Simulation summary

## LaPdGe(021) slab (space group Pmmn)
DFT-r2SCAN results
γ_surf: 0.88 J/m²

## Y2NiIr (space group Fm-3m), (111) surface, no spin
DFT-r2SCAN results
γ_surf: 1.31 J/m²

## CaZnSi (space group P63/mmc), (0001) surface
DFT-r2SCAN results
γ_surf: 1.04 J/m²

## ScPtSn(20-21) slab (space group P-62m)
DFT-r2SCAN results
γ_surf: 1.24 J/m²

## BaPd5(0001) slab (space group P6/mmm)
DFT-PBE results
γ_surf: 1.22 J/m²

## LuRu(110) slab (space group Pm-3m)
DFT-PBE results
γ_surf: 1.66 J/m²

## Be2GaAsTe2(010) slab (space group Imm2)
r2SCAN+rVV10 results
γ_surf: 0.50 J/m²

## B2 LaAg(110) slab
DFT-r2SCAN results
γ_surf: 0.81 J/m²

## Ba2Sr2Cu13(0001) slab (space group R-3m)
DFT-PBE results
γ_surf: 0.12 J/m²

## Ca3Ni7In2(01-12) slab (space group R3m), non-spin-polarized
DFT-r2SCAN results
γ_surf: 1.17 J/m²

## ThNTe (space group I4/mmm), (103) surface
r2SCAN+rVV10 results
γ_surf: 0.94 J/m²

## ThSe2(001) slab (space group Pnma)
r2SCAN+rVV10 results
γ_surf: 0.76 J/m²

## CrB-type VB(130) slab (space group Cmcm)
DFT-PBE results
γ_surf: 3.85 J/m²

## BaBeS2(010) slab (space group C2/c)
r2SCAN+rVV10 results
γ_surf: 0.44 J/m²

## fcc Th(110) slab
DFT-PBE results
γ_surf: 1.26 J/m²

## Pt5Si2(31-1) slab (space group C2/c)
DFT-r2SCAN results
γ_surf: 1.60 J/m²

## LiBaAs(10-12) slab (space group P-6m2)
r2SCAN+rVV10 results
remark: may be polar
γ_surf: 0.74 J/m²

## Ba3Nb8O13(001) slab (space group I4/mmm)
r2SCAN+rVV10 results
γ_surf: 0.77 J/m²

## PtGa4(100) slab (space group P4/mmm)
DFT-r2SCAN results
γ_surf: 0.75 J/m²

## Pt3In8 (space group Pm-3m), (110) surface
r2SCAN+rVV10 results
γ_surf: 1.03 J/m²

## BaIrP(001) slab (space group P4/nmm)
DFT-r2SCAN results
γ_surf: 0.22 J/m²

## Zn2NBr(011) slab (space group Pna21), alt. termination
r2SCAN+rVV10 results
γ_surf: 0.82 J/m²

## PbCdI4(201) slab (space group C2/m)
r2SCAN+rVV10 results
γ_surf: 0.20 J/m²

## La2PdZn(110) slab (space group Fm-3m)
DFT-r2SCAN results
γ_surf: 0.75 J/m²